Simulation summary

orthorhombic Cd3 Mg2 S4 Se1 in Imm2, No. 44, +0.75% biaxial strain in the (001) plane
functional: DFT-PBEsol
low-frequency dielectric constant: 8.6